Simulation summary

PBEsol run on chalcopyrite AgGaS2 [I-42d], (110) surface, 12.0 Å film finished: ionization energy = 5.97 eV
N12-SX run on BaMgAsF [P4/nmm], (100) surface plane, slab thickness = 8.7 Å finished: ionization energy = 3.83 eV
r2SCAN+D3(BJ) run on Cd5S2Se3 [I-4m2], (100) surface, 8.5 Å film finished: ionization energy = 6.02 eV
PBEsol+D3 run on GaAlSeS [P3m1], sheet, 2 layers (remark: doubtful) finished: ionization energy = 5.10 eV
LDA run on MgZn2Te3 [Cc], (010) surface plane, slab thickness = 19.8 Å finished: ionization energy = 5.42 eV
r2SCAN run on TlFeBr4 [Pnna], (001) surface plane, slab thickness = 5.1 Å (remark: not the ground state) finished: ionization energy = 7.08 eV
r2SCAN+D3(BJ) run on CdSn5O6 [Pm], sheet, 2 layers (remark: doubtful) finished: ionization energy = 3.96 eV
HSE03 run on ZrTiS2Se2, 2D sheet finished: ionization energy = 5.66 eV
r2SCAN run on CdVO3 [Pnma], (100) surface plane, slab thickness = 7.1 Å finished: ionization energy = 3.90 eV
HISS run on LiCrBr4 [P2/m], sheet, 1 layer finished: ionization energy = 7.84 eV
HISS+SOC run on CsTiO6I [P312], (11-20) surface plane, slab thickness = 5.2 Å finished: ionization energy = 8.66 eV
LDA run on Y2CI2 [R-3m], sheet, 2 layers finished: ionization energy = 5.30 eV